gaseous SiH(NHMe), name: hydrido(methylamido)silicon
functional: r2SCAN-D4//ωB97X-D3(BJ)
remark: not checked against measurements; more diffuse functions might bind the anion more; the ion is at best metastable
adiabatic electron affinity: 0.18 eV
anion vertical detachment energy: 0.40 eV